Calculated properties

crystal	space group	method	result
TlCe$_{4}$S$_{8}$	C2/m	r2SCAN+rVV10	mean Bader basin volume (Tl) 32.0 Å³; mean Bader basin volume (Ce) 19.3 Å³; mean Bader basin volume (S) 34.2 Å³
Na$_{6}$Hg$_{3}$F$_{14}$	P3	r2SCAN	mean Bader basin volume (Na) 8.2 Å³; mean Bader basin volume (Hg) 19.8 Å³; mean Bader basin volume (F) 16.8 Å³
Sc$_{3}$Rh$_{3}$Ge$_{2}$As	P$\bar{6}$2m	r2SCAN	mean Bader basin volume (Sc) 10.7 Å³; mean Bader basin volume (Rh) 19.4 Å³; mean Bader basin volume (Ge) 20.4 Å³; mean Bader basin volume (As) 16.7 Å³
La$_{2}$Ga$_{3}$Ge$_{2}$	C2/m	r2SCAN	mean Bader basin volume (La) 23.5 Å³; mean Bader basin volume (Ga) 20.2 Å³; mean Bader basin volume (Ge) 26.6 Å³
Ni$_{8}$Al$_{2}$P	Immm	r2SCAN	mean Bader basin volume (Ni) 12.6 Å³; mean Bader basin volume (Al) 5.2 Å³; mean Bader basin volume (P) 12.1 Å³
YSc2Ir3	P4/mmm	r2SCAN	mean Bader basin volume (Y) 13.4 Å³; mean Bader basin volume (Sc) 9.5 Å³; mean Bader basin volume (Ir) 24.5 Å³
MnFePt$_{3}$	C2/c	r2SCAN	mean Bader basin volume (Mn) 9.8 Å³; mean Bader basin volume (Fe) 10.0 Å³; mean Bader basin volume (Pt) 17.8 Å³
Li$_{8}$Mn$_{2}$Pa$_{2}$O$_{11}$	P1	r2SCAN+U	mean Bader basin volume (Li) 3.2 Å³; mean Bader basin volume (Mn) 10.4 Å³; mean Bader basin volume (Pa) 16.9 Å³; mean Bader basin volume (O) 16.0 Å³
CsBiZn$_{2}$Cl$_{8}$	R$\bar{3}$	r2SCAN+rVV10	mean Bader basin volume (Cs) 37.1 Å³; mean Bader basin volume (Bi) 20.3 Å³; mean Bader basin volume (Zn) 12.6 Å³; mean Bader basin volume (Cl) 30.8 Å³
Ca$_{2}$MgIr$_{3}$Ge$_{4}$	P$\bar{4}$m2	r2SCAN	mean Bader basin volume (Ca) 13.4 Å³; mean Bader basin volume (Mg) 5.8 Å³; mean Bader basin volume (Ir) 26.0 Å³; mean Bader basin volume (Ge) 18.9 Å³
Fr$_{2}$Pd$_{3}$Po$_{4}$	Fmmm	r2SCAN+rVV10	mean Bader basin volume (Fr) 42.3 Å³; mean Bader basin volume (Pd) 23.7 Å³; mean Bader basin volume (Po) 40.2 Å³
indium (In)	Cmcm	r2SCAN	mean Bader basin volume (In) 26.7 Å³
lead(II) sulfate (PbSO$_{4}$)	Pnma	r2SCAN	mean Bader basin volume (Pb) 21.4 Å³; mean Bader basin volume (S) 3.5 Å³; mean Bader basin volume (O) 15.6 Å³
Ti5CrSb2	I4/mcm	r2SCAN	mean Bader basin volume (Ti) 12.7 Å³; mean Bader basin volume (Cr) 19.8 Å³; mean Bader basin volume (Sb) 29.2 Å³
CuC2N8·H2O	C2/c	r2SCAN	mean Bader basin volume (Cu) 10.0 Å³; mean Bader basin volume (C) 6.5 Å³; mean Bader basin volume (O) 17.0 Å³; mean Bader basin volume (N) 12.1 Å³; mean Bader basin volume (H) 2.5 Å³
La2ScNi9	R-3m	r2SCAN	mean Bader basin volume (La) 19.3 Å³; mean Bader basin volume (Sc) 11.2 Å³; mean Bader basin volume (Ni) 13.6 Å³